{"compound": "initially unpassivated In0.5Ga0.5As(110) with chlorine adsorbed to an areal density of 4.1 atoms/nm²", "system": "removal of one surface atom as GaCl3(g), 1.46 nm² cell", "method": "r²SCAN+rVV10", "remark": "not checked against measurements; a rebuilt layer, which a real surface needn't reach; an upper bound; the alloy is an ordered stand-in", "E_removal (easiest site found, any ligands from the surface) [eV]": 2.63}
{"compound": "low-cristobalite SiO2(101) covered with OCH3 at an areal density of 4.9 nm⁻²", "system": "surface C atom (bonded to 3 H, and to C of the adsorbate; 0.4 Å above the adsorbate-free surface's top heavy atom) beside reacted AlMe2Cl (split into CH3AlCl (on O) and C2H6 (with CH3 from the slab, with no bond to the surface)), coverage 0.61 per nm²", "method": "r²SCAN on r²SCAN+rVV10 geometries", "remark": "other products may be lower", "ground-state q_Bader(C) [e]": 0.04, "Bader charge of C with the core hole (hole charge included) [e]": -1.11}